Computed values

Experiment gives Y2O3 (cubic, Ia-3) a mean surface energy of 1.66 J/m² (surface enthalpy). DFT (PBE) predicts that the (0001) surface of Y2O3 [R-3c] (5.1 Å film) has an E_surf of 1.26 J m-2.
r2SCAN meta-GGA predicts that a 2D form of MoSeTe [No. 160] (number of layers: 2) (remark: doubtful) has an electron affinity χ of 3.41 eV.
r2SCAN+rVV10 gives Ag3AsCa3P2 [No. 189] a formation enthalpy of -0.88 eV per atom.
vdW-DF-C09 predicts that a (0001) slab of HfSn2 (thickness ≈ 13 Å, Pb substituted for the outermost Sn) has a work function of 3.86 eV.
DFT-LDA predicts that a neutral V_Si center in rutile-type O2Si (24-atom supercell, Si-rich conditions) has a ΔEf of 14.89 eV.
HSE06 hybrid DFT gives a neutral Ge_Sn center in GeO2Sn [No. 129] (simulation box of 32 atoms) a theoretical largest gap near EF of 1.629 eV and a theoretical highest occupied to lowest unoccupied eigenvalue gap of 1.629 eV.
DFT-LDA predicts that a P_Se center in stannite Cu2Se4SnZn (1 out of 16) (remark: doubtful: it includes the strain energy of another functional's geometry) has a substitution energy of 0.71 eV.
PBE+D3(BJ) predicts that an AsIn2Sb(11-20) slab [No. 160] (film thickness 6.7 Å) has an electron affinity χ of 4.36 eV.
r2SCAN meta-GGA gives the (010) surface of TiVO4 [Cmmm] (6.6 Å film) an ionization potential of 5.75 eV.
PBE+D3(BJ) predicts that a 2D form of BiSb3Se2Te4 [No. 8] (1-layer-thick film) has a cleaving energy of 0.44 J m-2.
DFT (PBE) predicts that a neutral V_Ti center in a sheet of STeTi (supercell of 36 atoms at an in-plane biaxial strain of +1%) (remark: doubtful) has a work function of 5.44 eV.
r2SCAN meta-GGA gives the (0001) surface of hexagonal Na3Bi [P63/mmc] (5.6 Å film) a mean nearest-neighbour (NN) spacing of 3.284 angstrom, a film thickness t from the outermost nuclear positions of 2.780 angstrom and a shortest interatomic distance of 3.284 angstrom.